{"compound": "SiMe3F adsorbed on α-cristobalite SiO2(101) with 4.9 single silanols per nm²", "system": "coverage 0.61 per nm², intact", "method": "r²SCAN+rVV10", "E_def,surf [eV]": 0.10, "adsorbate contribution to the deformation energy [eV]": 0.03, "ΔE_int of the deformed adsorbate and slab [eV]": -0.71, "dispersion component of the adsorption energy from the nonlocal correlation functional [eV]": -0.23}
{"compound": "SiH₃(NiPr₂) on a-Al₂O₃ with 7.2 F per nm²", "system": "coverage 0.90 per nm², intact", "method": "r²SCAN+rVV10", "remark": "one small patch, and a learned potential made the glass; the surface is metastable, as it has a lower form; a bond of the surface opens", "E_def,surf [eV]": 1.22, "adsorbate contribution to the deformation energy [eV]": 0.62, "ΔE_int of the deformed adsorbate and slab [eV]": -3.11, "dispersion component of the adsorption energy from the nonlocal correlation functional [eV]": -0.53}
{"compound": "pyridine adsorbed on bare monoclinic HfO2(-111)", "system": "coverage 0.76 per nm², intact", "method": "r²SCAN+rVV10", "E_def,surf [eV]": 0.31, "adsorbate contribution to the deformation energy [eV]": 0.03, "ΔE_int of the deformed adsorbate and slab [eV]": -1.86, "dispersion component of the adsorption energy from the nonlocal correlation functional [eV]": -0.36}
{"compound": "AsH₃/Si(100)-(2×1) with OH and H on opposite ends of each dimer and every OH on the same side of the row", "system": "coverage 0.85 per nm², intact", "method": "r²SCAN+rVV10", "E_def,surf [eV]": 0.05, "adsorbate contribution to the deformation energy [eV]": 0.01, "ΔE_int of the deformed adsorbate and slab [eV]": -0.33, "dispersion component of the adsorption energy from the nonlocal correlation functional [eV]": -0.13, "change in vibrational zero-point energy (ZPE) due to adsorption [eV]": 0.04, "highest harmonic vibrational frequency of the adsorbate [cm-1]": 2242}